Within DFT-r2SCAN, orthorhombic calcium monoaluminate (CaAl2O4) (C2221) is found to have a mass density of 2.89 g/cm^3, a decomposition energy ΔEd (compound minus competing phases) of 90 meV atom⁻¹ and a cohesive energy of 6.18 eV/atom. Experiment gives CaAl2O4 (monoclinic, P21/c) a density of 2.95 g/cm³.
tetragonal Sn4RuMg (I4/mcm) was studied in r2SCAN+rVV10, where its total magnetic moment per atom equals 0.00 μ_B/atom.
cubic CdPb3Se4 (Pm-3m) was studied in r2SCAN+rVV10, where its ΔHf equals -0.62 eV/atom.
The (11-24) surface of Ca3SbBO3 (P63/mmc) was studied in DFT-r2SCAN, where its specific surface energy equals 0.94 J m-2.
Within r2SCAN+U, triclinic Fe38O39 (P-1) is found to have a shear modulus of 62 GPa and an elastic modulus of 167 GPa.
Within DFT-r2SCAN, orthorhombic Ga6Fe6Zr (Immm) is found to have an atomic volume of 13.9 A^3/atom.
CaCuF4 (I4/mcm) was studied in derived from the RPA on the spins' coupling (on r2SCAN+U's orbitals) (remark: too small to rank the orders), where its RPA stabilisation of the most favourable antiparallel state with respect to the ferromagnet equals -0.7 meV per magnetic atom.
Within DFT-HSE06, CaGeTe2 (Pm) is found to have a calculated smallest valence-to-conduction band separation at the same k-point of 1.41 eV.